{"compound": "LaCuAs", "space_group": "P63/mmc", "method": "DFT (r2SCAN)", "real part of the dielectric constant at a wavelength of 633 nm": 5.7, "imaginary part of the dielectric function at 633 nm": 18}
{"compound": "NiHf2N2", "space_group": "I4/mmm", "method": "DFT (r2SCAN)", "real part of the dielectric constant at a wavelength of 633 nm": 2.8, "imaginary part of the dielectric function at 633 nm": 8.1}
{"compound": "YCu2Al4", "space_group": "Pnma", "method": "DFT (r2SCAN)", "real part of the dielectric constant at a wavelength of 633 nm": 7.1, "imaginary part of the dielectric function at 633 nm": 27}
{"compound": "ScMg3Zr3", "space_group": "P63/m", "method": "DFT (r2SCAN)", "real part of the dielectric constant at a wavelength of 633 nm": -0.47, "imaginary part of the dielectric function at 633 nm": 26}
{"compound": "Sr2Ag3Au", "space_group": "Cm", "method": "DFT (r2SCAN)", "real part of the dielectric constant at a wavelength of 633 nm": -7.0, "imaginary part of the dielectric function at 633 nm": 17}
{"compound": "Y8AuSe4S3", "space_group": "R-3m", "method": "DFT (r2SCAN)", "real part of the dielectric constant at a wavelength of 633 nm": -2.9, "imaginary part of the dielectric function at 633 nm": 7.9}
{"compound": "MoFeRh2", "space_group": "I4/mmm", "method": "DFT (r2SCAN)", "real part of the dielectric constant at a wavelength of 633 nm": 2.7, "imaginary part of the dielectric function at 633 nm": 41}
{"compound": "MgNi3Ga2", "space_group": "P6/mmm", "method": "DFT (r2SCAN)", "real part of the dielectric constant at a wavelength of 633 nm": -7.5, "imaginary part of the dielectric function at 633 nm": 12}
{"compound": "Zr4Rh", "space_group": "Cc", "method": "DFT (r2SCAN)", "real part of the dielectric constant at a wavelength of 633 nm": -6.6, "imaginary part of the dielectric function at 633 nm": 27}
{"compound": "Sc3Pd4P4", "space_group": "Immm", "method": "DFT (r2SCAN)", "real part of the dielectric constant at a wavelength of 633 nm": 9.0, "imaginary part of the dielectric function at 633 nm": 18}
{"compound": "ScTi4Fe5", "space_group": "P4/mmm", "method": "DFT (r2SCAN)", "real part of the dielectric constant at a wavelength of 633 nm": 16, "imaginary part of the dielectric function at 633 nm": 35}
{"compound": "TiPt6Zn5", "space_group": "C2/m", "method": "DFT (r2SCAN)", "real part of the dielectric constant at a wavelength of 633 nm": 3.9, "imaginary part of the dielectric function at 633 nm": 24}
{"compound": "Sc3Pd4In4", "space_group": "Immm", "method": "DFT (r2SCAN)", "real part of the dielectric constant at a wavelength of 633 nm": -7.0, "imaginary part of the dielectric function at 633 nm": 16}
{"compound": "Sc3Mg2Pt3", "space_group": "P63/mcm", "method": "DFT (r2SCAN)", "real part of the dielectric constant at a wavelength of 633 nm": -6.9, "imaginary part of the dielectric function at 633 nm": 15}
{"compound": "AuTe2Se", "space_group": "C2/m", "method": "r2SCAN+rVV10", "real part of the dielectric constant at a wavelength of 633 nm": -27, "imaginary part of the dielectric function at 633 nm": 19}
{"compound": "In3SnBi", "space_group": "C2/m", "method": "r2SCAN+rVV10", "real part of the dielectric constant at a wavelength of 633 nm": -35, "imaginary part of the dielectric function at 633 nm": 22}